Computed values

formula & space group & theory & remark & mean electron mass [m_e] \\
\hline
Sc3AlO6 & Pm & DFT (PBEsol) & doubtful & 0.92 \\